HSE06+rVV10 on r2SCAN+rVV10 geometries run on Ca single atom on pristine InSe monolayer, free-standing (remark: the same calculation in r2SCAN+rVV10 missed its lab check; may not be converged; a lower state that displaces an atom of the sheet isn't counted) finished: E_sheet + E_free atom − E_sheet+atom at the most stable site = 1.12 eV
PBEsol on rescaled r2SCAN geometries run on orthorhombic nickel monosilicide (Pnma, No. 62), Al–C complex, with Al substituting for Si and C sitting off-center in the Ni vacancy,, MnP prototype, 96-site cell, d_pair = 2.17 Å, d_sites = 2.36 Å, 2 host atoms neighboring both defects, C adjacent to 3 Si + 1 Ni (remark: not checked against measurements; may include binding to the vacancy beside C; the interaction reaches far, so further shells and periodic images may matter) finished: Eb (positive if bound) = 0.259 eV
DFT-r2SCAN run on hexagonal ruthenium (P6_3/mmc, No. 194), substitutional-interstitial Ti-O pair (Ti on the Ru site), separated by 3.13 Å, 2 host atoms adjacent to both, 4 Ru around O, 96-site supercell (remark: not checked against measurements; may not be converged with the k-mesh) finished: Eb (positive if bound) = 0.022 eV
RPBE on rescaled r2SCAN geometries run on cubic aluminum (Fm-3m, No. 225), interstitial-interstitial B–O complex, supercell: 108 sites, separation: 5.19 Å, shared host neighbors: none, Al neighbors: 6 for B, 4 for O (remark: not checked against measurements) finished: Eb (positive if bound) = 0.036 eV
RPBE-D3(0) on r2SCAN+rVV10 geometries run on one B atom on free-standing monolayer h-BN with a four-atom hole (one B and its three neighbours) (remark: barely checked against measurements) finished: BE at the most stable site (vs. gas-phase atom, positive if bound) = 3.48 eV, relative stability vs an adatom on the pristine sheet at the deepest site (negative = more stable) = -2.92 eV
RPBE-D3(0) on r2SCAN+rVV10 geometries run on h-BN monolayer (free-standing) with a four-atom hole from one N and its three neighbours, 6 rim atoms swapped for O, plus one Si atom (remark: barely checked against measurements) finished: BE at the most stable site (vs. gas-phase atom, positive if bound) = 0.58 eV, relative stability vs an adatom on the pristine sheet at the deepest site (negative = more stable) = 0.07 eV
RPBE on r2SCAN+rVV10 geometries run on single Hf atom on freestanding pristine monolayer SnS2 in the 1T phase (remark: the same calculation in r2SCAN+rVV10 missed its lab check; may not be converged; a lower state that displaces an atom of the sheet isn't counted) finished: E_sheet + E_free atom − E_sheet+atom at the most stable site = 5.99 eV
DFT-r2SCAN run on cubic molybdenum (Im-3m, No. 229), Ti_Mo–P_Mo defect pair, cell with 108 lattice sites, actual separation 4.46 Å, nominal site separation 4.46 Å, 2 mutual host neighbours (remark: this method missed its lab check on indium's pairs in Cu and Ag) finished: Eb (positive if bound) = -0.020 eV
rev-vdW-DF2 on r2SCAN+rVV10 geometries run on Ag adatom on freestanding pristine 1H-WSe2 monolayer, biaxially stretched by 4% (remark: the same calculation in r2SCAN+rVV10 missed its lab check) finished: E_sheet + E_free atom − E_sheet+atom at the most stable site = 0.61 eV, energy at the top of the pass-through barrier, relative to the atom far from the sheet = 1.93 eV
RPBE on rescaled r2SCAN geometries run on tetragonal copper dialuminide (I4/mcm, No. 140), substitutional-interstitial Si-O pair (Si on the Cu site), θ-phase, 96 lattice sites per supercell, pair distance 3.09 Å, sharing 2 host neighbours, O sitting next to 4 Al atoms (remark: not checked against measurements; the lone Si has another site of nearly the same energy) finished: Eb (positive if bound) = -0.004 eV
r2SCAN+rVV10 run on single Se atom on free-standing 1L h-BN with a four-atom vacancy of one N plus its three first neighbours (remark: barely checked against measurements) finished: BE at the most stable site (vs. gas-phase atom, positive if bound) = 6.05 eV
rev-vdW-DF2 on r2SCAN+rVV10 geometries run on system of one F atom and an unsupported 1H-MoS2 monolayer with one vacant S site in its upper face (remark: barely checked against measurements) finished: BE at the most stable site (vs. gas-phase atom, positive if bound) = 4.44 eV, formation energy at the deepest site with ½ F2 as reference = -3.26 eV, relative stability vs an adatom on the pristine sheet at the deepest site (negative = more stable) = -2.71 eV
DFT-r2SCAN run on cubic copper (Fm-3m, No. 225), Ag_Cu–S_Cu defect pair, cell with 108 lattice sites, actual separation 3.59 Å, nominal site separation 3.57 Å, 4 mutual host neighbours (remark: this method missed its lab check on indium's pairs in Cu and Ag) finished: Eb (positive if bound) = 0.025 eV
DFT-r2SCAN run on Nb (Im-3m), Ta-O pair (Ta on Nb's site and interstitial O), 108-site supercell, 5.07 Å apart, sharing 1 host neighbour, O beside 6 Nb (remark: not checked against measurements) finished: Eb (positive if bound) = 0.059 eV
HSE06-D3(BJ) on r2SCAN+rVV10 geometries run on single Cl atom on free-standing h-BN (monolayer), four-atom vacancy of one N and its three neighbours, 6 rim–H terminations (remark: barely checked against measurements) finished: BE at the most stable site (vs. gas-phase atom, positive if bound) = 0.69 eV, formation energy at the deepest site with ½ Cl2 as reference = 0.63 eV, relative stability vs an adatom on the pristine sheet at the deepest site (negative = more stable) = -0.19 eV
RPBE-D3(0) on r2SCAN+rVV10 geometries run on one Br atom on free-standing monolayer h-BN with a four-atom hole (one B and its three neighbours) (remark: barely checked against measurements) finished: BE at the most stable site (vs. gas-phase atom, positive if bound) = 1.38 eV, formation energy at the deepest site with ½ Br2 as reference = -0.26 eV, relative stability vs an adatom on the pristine sheet at the deepest site (negative = more stable) = -0.90 eV
PBEsol on rescaled r2SCAN geometries run on cubic nickel monoaluminide (Pm-3m, No. 221), Cu_Ni–O_Ni pair (with O off-center), CsCl structure, 108-atom host supercell, relaxed distance 5.71 Å, ideal site distance 4.96 Å, no common host neighbors, O with 4 Al and 1 Ni neighbors (remark: not checked against measurements; may include binding to the vacancy beside O) finished: Eb (positive if bound) = 0.009 eV
rev-vdW-DF2 on r2SCAN+rVV10 geometries run on lone gallium adatom on suspended monolayer graphene with a subnanometre one-ring pore (six C atoms removed) whose 6 edge atoms are each capped by one fluorine atom (remark: the same calculation in r2SCAN+rVV10 missed its lab check; a lower state that displaces an atom of the sheet isn't counted) finished: E_sheet + E_free atom − E_sheet+atom at the most stable site = 0.90 eV, lowest-energy-site energy with respect to an adatom on the pristine monolayer = 0.12 eV
RPBE-D3(0) on r2SCAN+rVV10 geometries run on single P atom on free-standing 1L h-BN with a one-ring hexavacancy (remark: barely checked against measurements) finished: BE at the most stable site (vs. gas-phase atom, positive if bound) = 5.36 eV, relative stability vs an adatom on the pristine sheet at the deepest site (negative = more stable) = -5.22 eV
RPBE on rescaled r2SCAN geometries run on cubic ruthenium aluminide (Pm-3m, No. 221), interstitial-interstitial C–N complex, CsCl type structure, 108-site supercell, 3.02 Å apart, sharing 2 host neighbours, C beside 2 Al and 4 Ru, N beside 2 Al and 4 Ru (remark: not checked against measurements) finished: Eb (positive if bound) = -0.119 eV
r2SCAN+rVV10 run on V adatom on a free-standing 1T-TiS2 monolayer with a nearest-neighbour S divacancy across the layer, one vacancy in the top and one in the bottom face (remark: this method missed its lab check; the empty opening is metastable; a lower state that displaces an atom of the sheet isn't counted) finished: E_sheet + E_free atom − E_sheet+atom at the most stable site = 4.36 eV, energy relative to bulk V at its deepest site = 0.55 eV, lowest-energy-site energy with respect to an adatom on the pristine monolayer = 0.34 eV
rev-vdW-DF2 on r2SCAN+rVV10 geometries run on one Mn atom on free-standing pristine monolayer 1H-WSe2, at 4% biaxial tension (remark: the same calculation in r2SCAN+rVV10 missed its lab check) finished: E_sheet + E_free atom − E_sheet+atom at the most stable site = 1.81 eV, energy at the top of the pass-through barrier, relative to the atom far from the sheet = -0.19 eV
DFT-r2SCAN run on Rh (Fm-3m), Cu-O pair (Cu on Rh's site and interstitial O), 108-site supercell (remark: not checked against measurements) finished: maximum binding energy among the configurations examined (attraction positive) = 0.344 eV
rev-vdW-DF2 on r2SCAN+rVV10 geometries run on one Cr atom on free-standing pristine monolayer 1H-WSe2, at 4% biaxial tension (remark: the same calculation in r2SCAN+rVV10 missed its lab check) finished: E_sheet + E_free atom − E_sheet+atom at the most stable site = 1.76 eV
rev-vdW-DF2 on r2SCAN+rVV10 geometries run on one Cd atom on free-standing graphene with a divacancy whose 4 rim atoms are replaced by N and O in turn (remark: the same calculation in r2SCAN+rVV10 missed its lab check; may not be converged) finished: E_sheet + E_free atom − E_sheet+atom at the most stable site = -0.30 eV, energy at the top of the pass-through barrier, relative to the atom far from the sheet = 1.63 eV, lowest-energy-site energy with respect to an adatom on the pristine monolayer = 0.44 eV, relative energy of the pass-through transition state (zero: adatom on pristine sheet) = 1.77 eV
RPBE on rescaled r2SCAN geometries run on cubic iridium (Fm-3m, No. 225), substitutional-interstitial Cu-N pair (Cu on the Ir site), 108-site supercell, pair separation 4.25 Å, 1 common host neighbor, N coordinated by 4 Ir (remark: not checked against measurements) finished: Eb (positive if bound) = 0.049 eV
HSE06+rVV10 on r2SCAN+rVV10 geometries run on one Pb adatom on free-standing monolayer 1H-MoS2 with one Mo replaced by Re (remark: the same calculation in r2SCAN+rVV10 missed its lab check) finished: E_sheet + E_free atom − E_sheet+atom at the most stable site = 1.13 eV, energy at the top of the pass-through barrier, relative to the atom far from the sheet = 4.30 eV, lowest-energy-site energy with respect to an adatom on the pristine monolayer = -0.03 eV, relative energy of the pass-through transition state (zero: adatom on pristine sheet) = 5.41 eV
rev-vdW-DF2 on r2SCAN+rVV10 geometries run on Ca adatom on free-standing 1H-MoSe2 monolayer with a MoSe_3 vacancy cut from the upper face, one Mo removed with three of its Se neighbours (remark: the same calculation in r2SCAN+rVV10 missed its lab check) finished: E_sheet + E_free atom − E_sheet+atom at the most stable site = 3.84 eV, lowest-energy-site energy with respect to an adatom on the pristine monolayer = -2.83 eV
r2SCAN+rVV10 run on one Cs atom on suspended single-layer 1T-PtS2 with a closest-spaced pair of V_S, one per face (remark: this method missed its lab check; the empty opening is metastable) finished: E_sheet + E_free atom − E_sheet+atom at the most stable site = 3.70 eV, energy at the top of the pass-through barrier, relative to the atom far from the sheet = 1.15 eV, energy relative to bulk Cs at its deepest site = -2.92 eV, relative energy of the pass-through transition state (zero: Cs atom in its bulk) = 1.92 eV, lowest-energy-site energy with respect to an adatom on the pristine monolayer = -1.26 eV, relative energy of the pass-through transition state (zero: adatom on pristine sheet) = 3.58 eV
r2SCAN+rVV10 run on one Ca adatom on free-standing monolayer 1H-MoS2 with a pore made by emptying the three S columns around one ring (remark: this method missed its lab check; a lower state that displaces an atom of the sheet isn't counted) finished: E_sheet + E_free atom − E_sheet+atom at the most stable site = 4.84 eV, energy relative to bulk Ca at its deepest site = -2.60 eV, lowest-energy-site energy with respect to an adatom on the pristine monolayer = -3.07 eV
HSE06-D3(BJ) on r2SCAN+rVV10 geometries run on one C atom on free-standing graphene with a divacancy rebuilt as three pentagons and three heptagons (remark: barely checked against measurements) finished: BE at the most stable site (vs. gas-phase atom, positive if bound) = 4.56 eV, relative stability vs an adatom on the pristine sheet at the deepest site (negative = more stable) = -3.60 eV
r2SCAN+rVV10 run on one F atom on free-standing graphene with a trivacancy (remark: barely checked against measurements) finished: BE at the most stable site (vs. gas-phase atom, positive if bound) = 4.97 eV, formation energy at the deepest site with ½ F2 as reference = -4.13 eV, relative stability vs an adatom on the pristine sheet at the deepest site (negative = more stable) = -3.46 eV